DFT results

Meep, on r2SCAN+rVV10 predicts that Au2 Er7 Te2 (space group C2/m, #12) has a polarization extinction ratio (PER) of the wire grid at 248 nm of 31.9 dB and a WGP transmission T (λ = 248 nm) of 44 %. Meep, on r2SCAN+U with the gap of HSE06 gives PbNi(BO3)2 (space group R-3) a polarization extinction ratio (PER) of the wire grid at 248 nm of 10.6 dB and a WGP transmission T (λ = 248 nm) of 64 %. Meep, on r2SCAN+D4 predicts that CdI2-type titanium ditelluride has a polarization extinction ratio (PER) of the wire grid at 248 nm of 20.6 dB and a WGP transmission T (λ = 248 nm) of 43 %. Meep, on r2SCAN+rVV10 gives Ba5Bi3O (space group Pnma) (gap: HSE06, wavelength: 248, period: 100, width: 30, height: 150) a polarization extinction ratio (PER) of the wire grid at 248 nm of 20.6 dB and a WGP transmission T (λ = 248 nm) of 43 %. Meep, on r2SCAN gives TiW3N4 (space group Pm-3m) a polarization extinction ratio (PER) of the wire grid at 248 nm of 15.9 dB and a WGP transmission T (λ = 248 nm) of 43 %. Meep, on r2SCAN+rVV10 gives Ba1 Pb1 Zn1 (space group P63/mmc, #194) a polarization extinction ratio (PER) of the wire grid at 248 nm of 23.5 dB and a WGP transmission T (λ = 248 nm) of 45 %. Meep, on r2SCAN gives Cu4 Ga1 Tb1 (space group Cmmm, #65) a polarization extinction ratio (PER) of the wire grid at 248 nm of 25.5 dB and a WGP transmission T (λ = 248 nm) of 46 %. Meep, on r2SCAN gives ZrTe2 (space group P-3m1) a polarization extinction ratio (PER) of the wire grid at 248 nm of 31.4 dB and a WGP transmission T (λ = 248 nm) of 45 %. Meep, on r2SCAN gives Cu3AsO4 (space group I-42m) a polarization extinction ratio (PER) of the wire grid at 248 nm of 9.5 dB and a WGP transmission T (λ = 248 nm) of 61 %. Meep, on r2SCAN+rVV10 predicts that Ac3Al2Sn2 (space group Immm) has a polarization extinction ratio (PER) of the wire grid at 248 nm of 22.1 dB and a WGP transmission T (λ = 248 nm) of 48 %. Meep, on r2SCAN predicts that Ge2 Pd13 (space group P-1, #2) has a polarization extinction ratio (PER) of the wire grid at 248 nm of 19.9 dB and a WGP transmission T (λ = 248 nm) of 43 %. Meep, on r2SCAN gives Pd4AuBi (space group C2/m) a polarization extinction ratio (PER) of the wire grid at 248 nm of 22.8 dB and a WGP transmission T (λ = 248 nm) of 44 %. Meep, on r2SCAN gives Cr1 S4 V2 (space group C2/m, #12) a polarization extinction ratio (PER) of the wire grid at 248 nm of 35.8 dB and a WGP transmission T (λ = 248 nm) of 43 %. Meep, on r2SCAN with the gap of HSE06 gives Ir1 Ni1 O6 Sr3 (space group R-3c, #167) a polarization extinction ratio (PER) of the wire grid at 248 nm of 5.9 dB and a WGP transmission T (λ = 248 nm) of 80 %. Meep, on r2SCAN+U with the gap of HSE06 gives CaCu3Sn4O12 (space group Im-3) a polarization extinction ratio (PER) of the wire grid at 248 nm of 10.0 dB and a WGP transmission T (λ = 248 nm) of 67 %. Meep, on r2SCAN with the gap of HSE06 gives Mg1 O3 V1 (space group Cmcm, #63) a polarization extinction ratio (PER) of the wire grid at 248 nm of 2.7 dB and a WGP transmission T (λ = 248 nm) of 83 %. Meep, on r2SCAN+D4 predicts that 1T-hafnium ditelluride (space group P-3m1, #164) (gap: HSE06, wavelength: 248, period: 100, width: 30, height: 225) has a polarization extinction ratio (PER) of the wire grid at 248 nm of 61.1 dB and a WGP transmission T (λ = 248 nm) of 28 %. Meep, on r2SCAN gives Cu5 Pt2 (space group C2/m, #12) a polarization extinction ratio (PER) of the wire grid at 248 nm of 18.5 dB and a WGP transmission T (λ = 248 nm) of 42 %. Meep, on r2SCAN gives Cu1 Ni3 O6 (space group Cmmm, #65) a polarization extinction ratio (PER) of the wire grid at 248 nm of 19.4 dB and a WGP transmission T (λ = 248 nm) of 42 %. Meep, on r2SCAN+U with the gap of HSE06 gives gallium vanadate (space group C2/m, #12) a polarization extinction ratio (PER) of the wire grid at 248 nm of 11.4 dB and a WGP transmission T (λ = 248 nm) of 65 %. Meep, on r2SCAN predicts that Cu2 La2 Tl1 (space group P4/mbm, #127) has a polarization extinction ratio (PER) of the wire grid at 248 nm of 20.4 dB and a WGP transmission T (λ = 248 nm) of 46 %. Meep, on r2SCAN+rVV10 gives SrHgSn (space group P63/mmc) a polarization extinction ratio (PER) of the wire grid at 248 nm of 19.6 dB and a WGP transmission T (λ = 248 nm) of 43 %. Meep, on r2SCAN gives Al1 Hf4 N3 (space group P63/mmc, #194) a polarization extinction ratio (PER) of the wire grid at 248 nm of 19.8 dB and a WGP transmission T (λ = 248 nm) of 46 %. Meep, on r2SCAN with the gap of HSE06 predicts that Cl12 Sc7 (space group R3, #146) has a polarization extinction ratio (PER) of the wire grid at 248 nm of 3.7 dB and a WGP transmission T (λ = 248 nm) of 76 %.